Simulation summary

Mg2PtCu [P4/mmm] by r²SCAN -> density of states at the Fermi energy including spin-orbit interaction 0.34 per eV per atom, SOC-corrected cohesive energy 3.59 eV/atom
Ca$_{3}$Cu$_{2}$Sn$_{2}$P$_{4}$ [P$\bar{3}$m1] by r²SCAN+rVV10 -> interband threshold energy E$_{ib}$ 1.46 eV, solar absorptance of an opaque sample 61 %, VLT (10 nm film) 30 %, width of the hyperbolic region 0.00 eV, average interband contribution to Im(ε) in the 800–2500 nm range 0.39
Ba2BrCl3 [P-4m2] by r²SCAN+rVV10 -> energy offset between the first and second valence bands 0.00 eV
SrMg$_{2}$MnSe$_{4}$ [Cmcm] by r²SCAN (remark: elastically unstable) -> elastic tensor component C$_{11}$ 105 GPa, elastic tensor component C$_{12}$ 34.4 GPa, elastic tensor component C$_{13}$ 35.2 GPa, elastic tensor component C$_{22}$ 96.6 GPa, elastic tensor component C$_{23}$ 28.0 GPa, elastic tensor component C$_{33}$ 69.9 GPa
SrLa$_{2}$SnN$_{4}$ [Cmcm] by r²SCAN -> electron effective mass along a 0.23 m₀, effective electron mass in the c direction 0.32 m₀, electron effective mass along b 0.67 m₀
NaLi$_{2}$Cl$_{3}$ [I4/mmm] by r²SCAN shifted to the HSE06 gap -> long-wavelength refractive index 1.66, clamped-ion dielectric permittivity ε(∞) 2.74, real refractive index (589 nm) 1.68, long-wavelength birefringence 0.001, Δn at 589 nm 0.001, Abbe number 50
LaAuSn [F$\bar{4}$3m], 197Au Mössbauer effect by r²SCAN -> Au Mössbauer ΔE$_{Q}$ 0.00 mm/s
CaCuSb$_{2}$ [P4/nmm] by r²SCAN -> enthalpy of formation -0.55 eV/atom
beta-CeIr$_{2}$Si$_{2}$ by r²SCAN -> enthalpy of formation -1.13 eV/atom
TiMn$_{2}$C [P4/nmm] by r²SCAN -> Bader partial charge averaged over Ti sites 1.71 e, Bader partial charge averaged over Mn sites 0.08 e, Bader partial charge averaged over C sites -1.86 e
Li$_{3}$MnFe$_{2}$(BO$_{3}$)$_{3}$ [P1] by r²SCAN+U -> electron effective mass for density of states calculations 0.66 m₀, conduction band effective density of states N$_{c}$ at room temperature 1.3e+19 cm^-3, energy separation to the next conduction band of the same spin 0.49 eV, m$_{dh}$* 26 m₀, effective density of states for holes at room temperature 3.4e+21 cm^-3, valence-band separation E$_{v1}$ − E$_{v2}$ within the VBM spin channel 0.02 eV
La2NiCu3Sn4 [P-4m2] by r²SCAN -> V$_{zz}$ at the La nucleus 3.44 ×10²¹ V/m², EFG asymmetry (La) 0.39, La NQCC (absolute value) 17.1 MHz, max. NQR freq. (La) 3.61 MHz, V$_{zz}$ at the Ni nucleus -0.79 ×10²¹ V/m², EFG asymmetry (Ni) 0.00
VNi$_{15}$Sn$_{4}$ [P4/mmm] by r²SCAN -> bare Drude plasma energy 1.82 eV, lowest of the three principal unscreened plasma energies 1.37 eV, energy of the lowest-lying plasmon 16.34 eV, LSPR quality factor −ε′/ε″ (λ = 633 nm) 0.47, solar absorptance of an opaque sample 34 %, VLT (10 nm film) 21 %
CaCuCl$_{4}$ [P2$_{1}$/c] by r²SCAN+U+rVV10 -> cell volume per atom 24.0 Å³ per atom
V$_{2}$Pd$_{8}$Cu [Immm] by r²SCAN -> V$_{zz}$ at the V nucleus 0.94 ×10²¹ V/m², EFG asymmetry (V) 0.34, V NQCC (absolute value) 1.18 MHz, max. NQR freq. (V) 0.250 MHz, V$_{zz}$ at the Cu nucleus 1.47 ×10²¹ V/m², EFG asymmetry (Cu) 0.77
Ti5Zn4Ga [P4/mmm] by r²SCAN -> nearest-neighbour Ti–Zn distance 2.78 Å, minimum Ga–Ga interatomic distance 2.81 Å
Ta$_{2}$PtSe$_{2}$S$_{4}$ [C2/m] by r²SCAN+rVV10 -> bulk modulus B$_{0}$ 48 GPa
C$_{8}$H$_{12}$CaN$_{2}$O$_{8}$ [P2$_{1}$/c] by r²SCAN+rVV10 -> bulk modulus B$_{0}$ 33 GPa
HfP$_{2}$Se$_{6}$ [Fdd2] by r²SCAN+rVV10 -> electron effective mass for density of states calculations 1.6 m₀, conduction band effective density of states N$_{c}$ at room temperature 5.2e+19 cm^-3, energy separation between the two lowest conduction bands 0.15 eV, hole effective mass m$_{p}$* 1.9 m₀, m$_{dh}$* 4.4 m₀, effective density of states for holes at room temperature 2.3e+20 cm^-3
Ba$_{3}$ZnIn$_{3}$ [C2/m] by r²SCAN -> nearest-neighbour Zn–In distance 2.76 Å, minimum In–In interatomic distance 3.13 Å, nearest-neighbour Ba–Zn distance 3.50 Å, nearest-neighbour Ba–In distance 3.61 Å
ZrHTeBr [R3m] by HSE -> calculated smallest direct band-gap energy E$_{g}$,dir 2.44 eV, calculated band gap with SOC 1.79 eV, calculated lowest direct bandgap including spin-orbit interaction 2.29 eV
Y2RuRhGa [Imm2], 99Ru Mössbauer spectrum by r²SCAN -> chemical isomer shift of Ru relative to ruthenium metal -0.05 mm/s, Ru quadrupole coupling constant -1.10 mm/s, V$_{zz}$ at the Ru nucleus -14.2 ×10²¹ V/m², EFG asymmetry (Ru) 0.50
TaMn$_{2}$ [Fd$\bar{3}$m] by r²SCAN -> maximum integrated spin magnetization within an atomic sphere 2.27 Bohr magnetons, E(best non-AM order) − E(best AM order) -15 meV per magnetic atom
Sr$_{4}$Ca$_{3}$Mg [P4/mmm] by r²SCAN -> calculated bandgap energy 0.00 eV